First-principles data

* (001) B20 manganese monosilicide surface, 6.7 Å slab: r2SCAN meta-GGA (remark: doubtful: it includes the strain energy of another functional's geometry) γ$_{surf}$ 1.8 J/m^2
* elemental silver (Ag), slab cut parallel to the (0001) plane, ca. 7 Å thick: DFT (PBE) (remark: doubtful) DOS near E$_F$ (about ±0.2 eV) 0.305 states/eV per atom
* Cs2Te3 [Cc], neutral Te vacancy (7-fold site), 30-atom cell, Cs-rich: rev-vdW-DF2 (remark: doubtful: it includes the strain energy of another functional's geometry) defect formation energy -0.6 eV
* zircon (ZrSiO$_4$): PBE0@PBE calculated minimum direct band gap 7.797 eV